Computed values

CuInSnTe4 in I-4, no. 82
functional: r2SCAN
remark: without LO-TO splitting
highest zone-center phonon: 180 cm⁻¹